{"compound": "4H-CSi", "space_group": "#186", "system": "F at an interstitial site adjacent to a substitutional O impurity at the C site, 4H polytype, charge 0, spin 1/2, on the quasi-cubic site of C, about Cs symmetry, nucleus: Si with 3 C at 1.84 to 1.85 Å and 1 F at 1.98 Å, with the most spin", "method": "hybrid DFT (HSE06)", "remark": "the isotropic part lacks core polarization", "isotropic ²⁹Si hyperfine parameter A_iso [MHz]": -79.6, "axial spin-dipolar term b of the ²⁹Si A-tensor (A∥ = a_iso + 2b) [MHz]": -44.3}
{"compound": "zinc-blende Si0.5Ge0.5", "space_group": "#216", "system": "F at an interstitial site adjacent to a Ge vacancy defect, an ordered alloy, charge -2, spin 1/2, about Cs symmetry, nucleus: Si with 1 F at 1.62 Å and 3 Si at 2.33 to 2.34 Å, part of the defect, 4.12 Å from the atom with the most spin", "method": "r2SCAN on HSE06 geometries", "remark": "the isotropic part lacks core polarization", "isotropic ²⁹Si hyperfine parameter A_iso [MHz]": -0.82, "axial spin-dipolar term b of the ²⁹Si A-tensor (A∥ = a_iso + 2b) [MHz]": -0.50}
{"compound": "diamond cubic Si", "space_group": "#227", "system": "Os at an interstitial site, charge -1, spin 1/2, about D2d symmetry, nucleus: Si with 4 Si at 2.30 to 2.35 Å, 4.77 Å from the atom with the most spin, mean of 4 alike", "method": "PBEsol on HSE06 geometries", "remark": "the isotropic part lacks core polarization", "isotropic ²⁹Si hyperfine parameter A_iso [MHz]": 3.59, "axial spin-dipolar term b of the ²⁹Si A-tensor (A∥ = a_iso + 2b) [MHz]": 0.15}
{"compound": "low quartz (O2Si)", "system": "H at an interstitial site adjacent to a Si vacancy defect, charge 0, spin 1/2, about C1 symmetry, nucleus: Si with 4 O at 1.60 to 1.61 Å, 4.09 Å from the atom with the most spin", "method": "hybrid DFT (HSE06)", "remark": "the isotropic part lacks core polarization", "isotropic ²⁹Si hyperfine parameter A_iso [MHz]": -0.35, "axial spin-dipolar term b of the ²⁹Si A-tensor (A∥ = a_iso + 2b) [MHz]": -0.24}
{"compound": "β-N4Si3", "system": "substitutional B impurity at the Si site adjacent to a substitutional B impurity at the Si site, charge -1, spin 1/2, about Cs symmetry, nucleus: Si with 4 N at 1.73 to 1.81 Å, 1.81 Å from the atom with the most spin", "method": "PBEsol on HSE06 geometries", "remark": "the isotropic part lacks core polarization", "isotropic ²⁹Si hyperfine parameter A_iso [MHz]": 27.3, "axial spin-dipolar term b of the ²⁹Si A-tensor (A∥ = a_iso + 2b) [MHz]": -0.67}
{"compound": "sinoite (N2OSi2)", "system": "substitutional Al impurity at the Si site, charge 0, spin 1/2, about C1 symmetry, nucleus: Si with 1 O at 1.61 Å and 3 N at 1.71 to 1.76 Å, 1.76 Å from the atom with the most spin, mean of 2 alike", "method": "PBEsol on HSE06 geometries", "remark": "the isotropic part lacks core polarization", "isotropic ²⁹Si hyperfine parameter A_iso [MHz]": 16.9, "axial spin-dipolar term b of the ²⁹Si A-tensor (A∥ = a_iso + 2b) [MHz]": 0.13}